Calculated properties

We ran TM on tetragonal PoAl<sub>2</sub>S<sub>4</sub> (I4/m) (remark: doubtful) and found that its electron band mass is 1.23 mₑ.
When Ga4AlSb5 (I-4m2) is calculated with PBEsol (remark: doubtful: the gap is so narrow that the bands may be inverted), the electron band mass is 0.02 mₑ.
We ran r²SCAN on orthorhombic AlAgSeTe (I2<sub>1</sub>2<sub>1</sub>2<sub>1</sub>) and found that its electron band mass is 0.16 mₑ.
When triclinic AuRbSe<sub>2</sub>O<sub>8</sub> (P-1) is calculated with r²SCAN (remark: doubtful), the electron band mass is 3.48 mₑ.
When cubic ordered Mg<sub>0.75</sub>Zn<sub>0.25</sub>Se (P-43m) is calculated with TASK, the electron band mass is 0.26 mₑ.
We ran r²SCAN on CaCdF4 (I41/amd) and found that its electron band mass is 0.53 mₑ.
We ran r2SCAN+rVV10 on monoclinic GaAlTe<sub>3</sub> (P2<sub>1</sub>/m) and found that its electron band mass is 0.28 mₑ.
We ran AK13 on ZnHgSSe (Cc) and found that its electron band mass is 0.17 mₑ.